First-principles data

CsTiSe2 (C2/c, #15), biaxially strained by -3% in the (100) plane; r2SCAN; max. atomic spin moment ms: 0.877 Bohr magnetons; strain energy per atom: 8.222 meV/atom; average of the two in-plane principal stresses (tension taken as positive): -1.171 GPa
NiMn2TiO6 (R3); HSE06; max. atomic spin moment ms: 4.304 Bohr magnetons
C14H10Br4FeS9 (P-1, #2); r2SCAN0; max. atomic spin moment ms: 4.102 Bohr magnetons
LuVPO (Pmma, #51), +2% (100) biaxial strain, out-of-plane dimension fixed; HSE06; max. atomic spin moment ms: 2.188 Bohr magnetons; strain energy per atom: 11.34 meV/atom; average of the two in-plane principal stresses (tension taken as positive): 5.014 GPa
Cr2OSBr2 (Pmmn, #59), at 1 GPa; HSE06; max. atomic spin moment ms: 3.055 Bohr magnetons
cesium manganese chloride (Pm-3m, #221), biaxially strained by +1.5% in the (001) plane; r2SCAN; max. atomic spin moment ms: 4.363 Bohr magnetons
Co3Ga2 (P4/mmm, #123); PBEsol; max. atomic spin moment ms: 1.774 Bohr magnetons
KAgRuCl6 (P312); r2SCAN+rVV10 (remark: doubtful: the run may have ended in a false, metastable or unconverged electronic or spin state); max. atomic spin moment ms: 1.324 Bohr magnetons
ZrV3N4 (Cmmm); HSE06 (remark: doubtful); max. atomic spin moment ms: 1.685 Bohr magnetons
H4Pb2CuO4Br2 (P4mm, #99), at the lattice parameters of H4Pb2CuO4Cl2; r2SCAN; max. atomic spin moment ms: 0.663 Bohr magnetons; median ħω of optical transitions: 7.113 eV
Cd2NiO3 (P-3m1, #164); HSE03; max. atomic spin moment ms: 1.702 Bohr magnetons
Mg2CoPN4 (I-42m, #121); optB86b-vdW; max. atomic spin moment ms: 2.308 Bohr magnetons